{"formula": "CaCdPH", "sg": "R-3m, No. 166", "xc": "r2SCAN", "arithmetic mean of the Voigt and Reuss shear moduli [GPa]": 38.57, "Young's modulus (Voigt–Reuss–Hill average) [GPa]": 93.97, "elastic stiffness c11 [GPa]": 117.8, "elastic stiffness c12 [GPa]": 38.93, "elastic stiffness c13 [GPa]": 28.38}
{"formula": "Y2SeO5", "sg": "Aem2, No. 39", "xc": "rVV10", "V/N [A^3/atom]": 15}
{"formula": "C8H10N2", "sg": "P21/c, No. 14", "case": "pressure: 2 GPa", "xc": "vdW-DF-cx", "theoretical E_gap [eV]": 5.8}
{"formula": "CoNiCu3Al5", "sg": "P4mm, No. 99", "xc": "PBEsol", "total magnetic moment per atom [μB/atom]": 0.1}
{"formula": "LuScNb2Si2", "sg": "Ima2, No. 46", "xc": "HSE03", "density of states within about 0.4 eV of the Fermi energy [states/eV per atom]": 0.626}
{"formula": "Fe3Al2Ge", "sg": "P-3m1", "xc": "PBEsol+DMFT", "maximum dynamically screened moment of a d shell in the paramagnetic state [μ_B]": 0.371, "instantaneous d-shell moment (maximum over sites) [μ_B]": 1.673, "effective mass enhancement": 1.488}
{"formula": "AuBi", "sg": "P21/m, No. 11", "xc": "WC", "V/N [A^3/atom]": 24}
{"formula": "YPt4Ag", "sg": "F-43m, No. 216", "xc": "PBEsol", "minimum optical phonon frequency ω_min at the Γ point (imaginary modes negative) [cm^-1]": 48.26}
{"formula": "Pb3Si4C2Ge5", "sg": "R3m, No. 160", "xc": "LDA", "density of states within about 0.4 eV of the Fermi energy [states/eV per atom]": 0.212}
{"formula": "Ca2Ag2MnNi7", "sg": "Pm, No. 6", "xc": "r2SCAN", "density of states within about 0.4 eV of the Fermi energy [states/eV per atom]": 0.913, "spin polarization around the Fermi energy [%]": -50.34, "largest atomic spin magnetic moment [μ_B]": 3.846}
{"formula": "Mg4CdZnS6", "sg": "P2/m, No. 10", "xc": "SevenNet-l3i5 (machine-learned potential)", "arithmetic mean of the Voigt and Reuss shear moduli [GPa]": 27.50, "Young's modulus (Voigt–Reuss–Hill average) [GPa]": 73.28, "ν_VRH": 0.333, "speed of sound (longitudinal, polycrystalline) [km s⁻¹]": 5.566, "vt (polycrystal) [km s⁻¹]": 2.788, "Debye temperature (elastic) [K]": 353.4}
{"formula": "MnWP2", "sg": "P63/mmc, No. 194", "xc": "PBEsol", "minimum optical phonon frequency ω_min at the Γ point (imaginary modes negative) [cm^-1]": 105.9}
{"formula": "MgCoNi3O8", "sg": "R-3m, No. 166", "xc": "r²SCAN+rVV10", "theoretical E_gap [eV]": 0.0}
{"formula": "CsCuF6", "sg": "R-3, No. 148", "case": "+0.5% (10-10) biaxial strain", "xc": "PBEsol", "energy relative to the unstrained structure [meV per atom]": -0.190, "average of the two in-plane principal stresses (tension taken as positive) [GPa]": 0.155}
{"formula": "CaMgMn4O10", "sg": "Amm2", "xc": "HSE06", "remark": "not the ground state", "total magnetic moment per atom [μB/atom]": 0.8}
{"formula": "CuBrI", "sg": "Cmc21, No. 36", "case": "pressure: 4 GPa", "xc": "rev-vdW-DF2", "cell parameter a [Å]": 3.684, "unit-cell parameter b [Å]": 6.386, "unit-cell edge length c [Å]": 11.90, "density [g/cm³]": 6.411, "mean nearest-neighbour distance [Å]": 2.600, "Cu-site bond length averaged over the 6 nearest neighbours [Å]": 2.627}
{"formula": "Zr2B3", "sg": "Cmcm, No. 63", "xc": "r2SCAN", "maximum first-shell bond length around boron [Å]": 1.849}
{"formula": "KMoOsO6", "sg": "P312, No. 149", "xc": "r2SCAN", "cell parameter a [Å]": 5.241, "unit-cell edge length c [Å]": 5.846, "density [g/cm³]": 5.031, "mean nearest-neighbour distance [Å]": 2.023}
{"formula": "C6N6O3", "sg": "P21", "xc": "rVV10", "remark": "doubtful", "directionally averaged hole effective mass (harmonic mean) [m₀]": 5.382}
{"formula": "CuSiF6", "sg": "P-1, No. 2", "case": "lattice parameters set to CuGeF6 values", "xc": "PBE0-1/3", "largest atomic spin magnetic moment [μ_B]": 0.895}
{"formula": "C2H6O6", "sg": "P21/c, No. 14", "xc": "rVV10", "remark": "doubtful", "directionally averaged hole effective mass (harmonic mean) [m₀]": 1.778}
{"formula": "CaSiF6", "sg": "R-3, No. 148", "case": "-2% uniaxial strain parallel to [0001]", "xc": "HSE06", "remark": "doubtful: the pseudopotential, basis or grid may have caused an error", "V/N [A^3/atom]": 15}
{"formula": "Co2Pd2Pt", "sg": "I4mm, No. 107", "xc": "PBEsol", "bulk modulus K [GPa]": 230}
{"formula": "Zn3Hg3Se5Te", "sg": "C2/m, No. 12", "xc": "r2SCAN", "density of states within about 0.4 eV of the Fermi energy [states/eV per atom]": 0.258}
{"formula": "HgS", "sg": "R3m, No. 160", "xc": "TASK", "remark": "doubtful", "strong optical absorption onset E_onset at 10 μm⁻¹ [eV]": 2.206}
{"formula": "Hf2Nb3MoN6", "sg": "Amm2, No. 38", "case": "under biaxial strain of -3% in the (001) plane, other dimensions fixed", "xc": "r2SCAN", "mean nearest-neighbour distance [Å]": 2.155, "shortest Hf–X distance (X in the first shell) [Å]": 2.187, "maximum first-shell bond length around hafnium [Å]": 2.259}
{"formula": "Mg2Mn2S3Se", "sg": "Cm", "xc": "PBEsol", "V/N [A^3/atom]": 22}
{"formula": "Ta4Ag", "sg": "I4/m, No. 87", "xc": "r2SCAN", "heat of formation [eV per atom]": 0.2}
{"formula": "Sc5Ag4Al", "sg": "P4/mmm", "xc": "HSE06", "heat of formation [eV per atom]": -0.3}
{"formula": "B2 IrAl", "sg": "Pm-3m, No. 221", "xc": "LDA", "V/N [A^3/atom]": 13}
{"formula": "Ta5In3", "sg": "Cmmm, No. 65", "case": "lattice parameters set to Zr5In3 values", "xc": "r2SCAN", "density of states within about 0.2 eV of the Fermi energy [states/eV per atom]": 0.691}
{"formula": "ordered Ta0.5Nb0.5W0.5Mo0.5", "sg": "F-43m, No. 216", "xc": "HSE06", "bulk modulus K [GPa]": 252}